We ran optB88-vdW on ordered TiCl$_{1.5}$I$_{1.5}$ (space group Amm2, no. 38) (-1% strain applied along the [100] axis) and found that its computed band gap is 0.00 eV. When MoV$_2$ (space group Fd$\bar{3}$m, no. 227) is calculated with PBE, the D(E) averaged from about 0.2 eV below to about 0.2 eV above E$_F$ is 0.634 states/eV per atom, the Hill shear modulus is 77.39 GPa, the E$_{Hill}$ is 207.0 GPa, the stiffness matrix element C11 is 320.5 GPa, the stiffness matrix element C12 is 157.9 GPa and the stiffness matrix element C44 is 74.90 GPa. When ordered HgSe$_{0.5}$Te$_{0.5}$ (space group P3m1, no. 156) (in the unit cell of Cd$_2$SeTe) is calculated with Stillinger-Weber (force field), the compression modulus is 47 GPa. We ran PBEsol on C (space group Fd-3m) and found that its compression modulus is 451 GPa. In experiments on it, the bulk modulus is 442 GPa (diamond).